We ran vdW-DF3-opt1 on Ni3AlZn2Ga (C2/m) (remark: doubtful: it includes the strain energy of another functional's geometry) and found that its energy of mixing from Ni3Zn3Ga and Ni3Al3Ga in the R-3m structure is 6.788 meV/atom.